First-principles data

With GFN1-xTB (tight binding), we obtain for trigonal Si3Ge2Sn in P3m1, #156 (+0.75% strain applied along the [1-100] axis) a volume of 24.4 Å³/atom.
Calculations on Li2La2Ti3O10 in I4/mmm (-2% biaxial strain in the (110) plane) with PBEsol yield a volume of 11.1 Å³/atom.
With r²SCAN, we obtain for rhombohedral ordered In0.75Ga0.25Sb in R3m, #160 (remark: doubtful) a density of states within about 0.2 eV of the Fermi level of 0.016 states/eV per atom.
Calculations on Hg2Zn2S3Se in P3m1 with r²SCAN yield an elastic Debye temperature of 214.4 K.
With vdW-DF-C09, we obtain for hexagonal TiNbN2 in P-6m2, #187 a volume of 10.2 Å³/atom.
Calculations on Zr3GeO8 in I-42m with PBE yield a calculated band gap of 4.03 eV.
With r²SCAN+rVV10, we obtain for trigonal NbSbBr in P3m1, #156 (ε_biax = +1% in the (0001) plane, all other strains zero) a density of states within about 0.2 eV of the Fermi level of 0.708 states/eV per atom and a mean Fermi velocity of 3.515 10⁵ m/s.
Calculations on monoclinic ordered Hf0.5Zr0.5O2 in P2_1/m, #11 (ε_biax = +1.6% in the (001) plane, all other strains zero) with PBEsol yield a mean distance to the nearest neighbour of 2.063 Å, a shortest distance from Zr to its first shell of neighbours of 2.064 Å and a longest distance from Zr to its first shell of neighbours of 2.085 Å.
With revPBE, we obtain for CoNiSi in F-43m a density of states within about 0.2 eV of the Fermi level of 1.539 states/eV per atom, a mean Fermi velocity of 1.953 10⁵ m/s, a spin polarisation near the Fermi level of -64.94 % and a largest spin moment on one atom of 1.265 μB.
With PET-OMat-S (machine-learned potential), we obtain for trigonal Hf2VO6 in P-3m1, #164 a shear modulus (Hill average) of 114.5 GPa, a Young's modulus (Hill average) of 297.4 GPa, an elastic constant C11 of 395.5 GPa, an elastic constant C12 of 149.8 GPa, an elastic constant C13 of 198.0 GPa and an elastic constant C33 of 327.4 GPa.
Calculations on HfWGa6 in C2/m with PBE yield a density of states within about 0.2 eV of the Fermi level of 0.361 states/eV per atom.
With PBEsol, we obtain for trigonal Y2InGaO6 in P-3m1, #164 (remark: doubtful) a hole mass (harmonic mean over directions) of 3.972 m_e.